Calculated properties

gas-phase electron-impact dissociative ionization RuO2Cl2 + e⁻ → O⁺ + RuOCl2 + 2e⁻
functional: r2SCAN-D4//ωB97X-D3(BJ)
remark: not checked against measurements; a ground state's spin is unsure
thermochemical reaction threshold ΔE(0 K): 17.93 eV

the gas-phase ion-pair formation e⁻ + BF3(NH3) → BF2(NH3)⁺ + F⁻ + e⁻
functional: r2SCAN-D4//ωB97X-D3(BJ)
remark: not checked against measurements; a structure keeps a stray imaginary mode
thermochemical reaction threshold ΔE(0 K): 9.40 eV

gas-phase dissociative electron attachment e⁻ + SnCl3(NHMe) → SnCl3⁻ + NHMe
functional: B2GP-PLYP-D3(BJ)//ωB97X-D3(BJ)
remark: not checked against measurements
thermochemical reaction threshold ΔE(0 K): -1.39 eV

gas-phase dissociative ionization e⁻ + SbH2(NEtMe) → SbH2⁺ + NEtMe + 2 e⁻
functional: ωB97M-V//ωB97X-D3(BJ)
remark: not checked against measurements
thermochemical reaction threshold ΔE(0 K): 10.61 eV

loss of Br⁻ from GaFBr on gas-phase electron attachment to leave neutral GaF
functional: ωB97M-V//ωB97X-D3(BJ)
remark: not checked against measurements
thermochemical reaction threshold ΔE(0 K): -2.03 eV

gas-phase ion-pair formation e⁻ + HfCp2F2 → HfCpF2⁺ + Cp⁻ + e⁻
functional: PBE0-D3(BJ)//ωB97X-D3(BJ)
remark: not checked against measurements
thermochemical reaction threshold ΔE(0 K): 8.88 eV

neutral loss of CO on electron ionization of gaseous W(CO)4 (products: W(CO)3⁺ + CO + 2 e⁻)
functional: B2GP-PLYP-D3(BJ)//ωB97X-D3(BJ)
remark: not checked against measurements
thermochemical reaction threshold ΔE(0 K): 10.20 eV

the gas-phase dissociative electron attachment e⁻ + RhOCl2 → RhCl2 + O⁻
functional: B2GP-PLYP-D3(BJ)//ωB97X-D3(BJ)
remark: not checked against measurements
thermochemical reaction threshold ΔE(0 K): 2.66 eV

the gas-phase dissociative electron attachment e⁻ + WF2Cl4 → WF2Cl3⁻ + Cl
functional: r2SCAN-D4//ωB97X-D3(BJ)
remark: not checked against measurements
thermochemical reaction threshold ΔE(0 K): 0.02 eV

gas-phase dissociative electron attachment e⁻ + HCOOMe → O2CH⁻ + CH3, parent molecule: methyl formate
functional: PBE0-D3(BJ)//ωB97X-D3(BJ)
remark: not checked against measurements
thermochemical reaction threshold ΔE(0 K): 0.33 eV

gas-phase dissociative ionization e⁻ + Mo(PhEt) → Mo + PhEt⁺ + 2 e⁻, PhEt: ethylbenzene
functional: PBE0-D3(BJ)//ωB97X-D3(BJ)
remark: not checked against measurements
thermochemical reaction threshold ΔE(0 K): 9.50 eV

the gas-phase dissociative ionization e⁻ + Rh(EtCp)(CO) → Rh(EtCp)⁺ + CO + 2 e⁻
functional: ωB97M-V//ωB97X-D3(BJ)
remark: not checked against measurements; a ground state's spin is unsure
thermochemical reaction threshold ΔE(0 K): 8.07 eV

gas-phase reaction e + BH2(OH) → OH⁺ + BH2 + 2e
functional: CCSD(T)//ωB97X-D3(BJ)
remark: not checked against measurements
thermochemical reaction threshold ΔE(0 K): 19.40 eV

fragmentation of gaseous Ge(NH2)3 into Ge(NH2)2 and NH2⁻ upon electron capture
functional: ωB97M-V//ωB97X-D3(BJ)
remark: not checked against measurements
thermochemical reaction threshold ΔE(0 K): 0.72 eV

gas-phase dissociative ionization e⁻ + AlH2(SMe) → AlH2⁺ + SMe + 2 e⁻
functional: ωB97M-V//ωB97X-D3(BJ)
remark: not checked against measurements
thermochemical reaction threshold ΔE(0 K): 10.91 eV

gas-phase dissociative electron attachment e⁻ + SiEt(OMe) → SiEt + OCH3⁻
functional: CCSD(T)//ωB97X-D3(BJ)
remark: not checked against measurements
thermochemical reaction threshold ΔE(0 K): 3.19 eV

gas-phase dissociative ionization e⁻ + MoCl4(OMe) → MoCl3(OMe)⁺ + Cl + 2 e⁻
functional: ωB97M-V//ωB97X-D3(BJ)
remark: not checked against measurements
thermochemical reaction threshold ΔE(0 K): 10.44 eV

the gas-phase dissociative electron attachment e⁻ + TiH3(SH) → TiH3 + SH⁻
functional: ωB97M-V//ωB97X-D3(BJ)
remark: not checked against measurements
thermochemical reaction threshold ΔE(0 K): 0.83 eV

loss of I⁻ from MnI(CO)5 on gas-phase electron attachment to leave neutral Mn(CO)5
functional: PBE0-D3(BJ)//ωB97X-D3(BJ)
remark: not checked against measurements
thermochemical reaction threshold ΔE(0 K): -0.72 eV

loss of O⁻ from NbO(OH) on gas-phase electron attachment to leave neutral Nb(OH)
functional: r2SCAN-D4//ωB97X-D3(BJ)
remark: not checked against measurements
thermochemical reaction threshold ΔE(0 K): 6.03 eV

the gas-phase ion-pair formation e⁻ + SiMe2(nPr) → SiMe(nPr)⁺ + CH3⁻ + e⁻
functional: r2SCAN-D4//ωB97X-D3(BJ)
remark: not checked against measurements
thermochemical reaction threshold ΔE(0 K): 10.08 eV

gas-phase dissociative ionization e⁻ + CoMe2 → CoMe + CH3⁺ + 2 e⁻
functional: ωB97M-V//ωB97X-D3(BJ)
remark: not checked against measurements
thermochemical reaction threshold ΔE(0 K): 11.83 eV

the gas-phase dissociative electron attachment e⁻ + Bi(NH2) → Bi + NH2⁻
functional: CCSD(T)//ωB97X-D3(BJ)
remark: not checked against measurements
thermochemical reaction threshold ΔE(0 K): 1.20 eV

the gas-phase ion-pair formation e⁻ + SiH2F → SiH2⁺ + F⁻ + e⁻
functional: CCSD(T)//ωB97X-D3(BJ)
remark: not checked against measurements
thermochemical reaction threshold ΔE(0 K): 11.13 eV